[PBE0] alpha2-AlTi3, point defect Pb_Ti, dopant: Pb, 5.56% (remark: doubtful): calculated widest gap near the Fermi level = 0.717 eV, calculated gap between filled and empty levels = 0.717 eV [lab value: undoped AlTi3 (P63/mmc): band gap = 0 eV (metallic, no gap)]
[DD-r2SCANH] SrPbTi2O6 (strontium lead titanium oxide) (No. 12), neutral point defect V_Sr, 40-atom host supercell: calculated widest gap near the Fermi level = 3.107 eV, calculated gap between filled and empty levels = 3.107 eV [lab value: Pb0.5Sr0.5TiO3 (alloy): optical gap = 3.55 eV (film)]
[HSE06] ordered In0.5Ga0.5As0.375Sb0.625 (No. 8): calculated widest gap near the Fermi level = 0.320 eV, calculated gap between filled and empty levels = 0.320 eV
[HSE06] ordered ScTa0.5Nb0.5O4 (No. 5), point defect N_O (site 4 of 4), 1 in every 32 substituted: calculated widest gap near the Fermi level = 2.716 eV, calculated gap between filled and empty levels = 2.716 eV, net spin moment of the cell = 1 μB, largest spin moment on one atom = 0.652 μB